Calculated properties

When S on Si's site in diamond cubic Si in Fd-3m (charge +1, spin 1/2, about C3v symmetry, nucleus: Si with 4 Si at 2.36 Å, 5.87 Å from the atom with the most spin, mean of 9 alike) is calculated with r2SCAN on HSE06 geometries, the net spin within the atom's Voronoi cell is 0.006 electrons.
We ran r2SCAN on HSE06 geometries on substitutional W on the Si site in 4H-carborundum in P63mc (4H polytype, charge +1, spin 1/2, on the quasi-cubic site of Si, about Cs symmetry, nucleus: Si with 4 C at 1.88 to 1.91 Å, 3.17 Å from the atom with the most spin, mean of 2 alike) and found that its net spin within the atom's Voronoi cell is 0.008 electrons.